DFT results

Bi2Sb2SeSTe4, Sn substituting for Sb (site 2 of 2) in a sheet, 1 in 4; PBEsol+D3 (remark: doubtful); net spin moment of the cell: 0.477 μB; largest spin moment on one atom: 0.058 μB
orthorhombic FeCo2Pt [Pmmm], neutral point defect Fe_Pt, 32-atom cell, from the pure elements; PET-OMat-S (machine-learned potential); defect formation energy: 0.38 eV
monoclinic silicon disulfide [P2_1/c], two-dimensional structure, 1 layer; PBE+D3; electron affinity: 3.07 eV
α-tungsten disilicide, neutral point defect B_i, 27-atom cell; PBE; density of states within about 0.4 eV of the Fermi level: 0.223 states/eV per atom
orthorhombic PdSe2 [Pbca], neutral Se vacancy, 24-atom cell, Pd-rich; rVV10; defect formation energy: 0.76 eV
vacancy-ordered double perovskite cesium hexachloroplumbate(IV); PBE; lattice constant a: 10.84 Å; density: 3.576 g/cm³; mean distance to the nearest neighbour: 2.853 Å; shortest distance between two atoms: 2.573 Å; vs experiment: a = 10.42 Å (K2PtCl6 type)
marcasite iron ditelluride(110), 11.9 Å film; PBE (remark: doubtful); density of states within about 0.2 eV of the Fermi level: 0.836 states/eV per atom
SrRuO3 [I4/mcm]; LDA; net moment: 0.21 μB/atom; vs experiment: SrRuO3 (orthorhombic perovskite, Pnma): saturation moment per atom 0.28 μB